Simulation summary

* gaseous WCp⁺, quintet, cation of: (cyclopentadienyl)tungsten: PBE0-D3(BJ)//ωB97X-D3(BJ) (remark: the singlet is spin-contaminated, so the true gap may differ much; a ground state's spin is unsure; the ion may have a lower form) electronic energy of the S = 0 state relative to the S = 2 state 0.28 eV